Calculated properties

According to r2SCAN+rVV10, the reaction Si-H* + SiH2Me2 → Si-SiHMe2* + H2 (ligand exchange on a hydrogen-ended surface) on dimerized silicon (100)-(2×1) with one Si–H bond per dimer atom (A_cell = 1.18 nm²) has a length of the new Si-Si bond in the product of 2.35 Å.